Computed values

[r²SCAN] Lu5Ge3C [P63/mcm, no. 193]: CIELAB lightness = 72, a* value = -1, CIELAB b* (+ yellow, − blue) = -5, chroma C* = 5
[r²SCAN] PtRhSc2 [Fm-3m, no. 225]: real dielectric function ε_1(633 nm) = -6.8, dielectric loss factor ε″ at 633 nm wavelength = 7.1
[r²SCAN] Li13Si4 [Pbam, no. 55]: g(E_F) = 0.12 per eV per atom
[r2SCAN+rVV10] Sn4CaSe5 [Immm, no. 71]: C11 = 91.4 GPa, C12 = 8.0 GPa, C13 = 54.5 GPa, C22 = 141 GPa, C23 = 12.9 GPa, C33 = 96.1 GPa
[r²SCAN] Al2RhTi6 [P-62m, no. 189]: closest Ti–Rh contact distance = 2.53 angstrom, closest Ti–Al contact distance = 2.77 angstrom
[r2SCAN+rVV10] AuRb2SbBr6 [P1, no. 1]: volume per atom = 35.1 Å³ per atom
[r2SCAN+rVV10] PuTh2K2Te6 [C2/m, no. 12]: saturation magnetization = 0.16 T, spin polarization at the Fermi level = 92 %
[r²SCAN] Al3Ru4P [Pmmm, no. 47], Mössbauer signal from 99Ru nuclei: mean isomer shift δ with respect to metallic ruthenium = -0.44 mm/s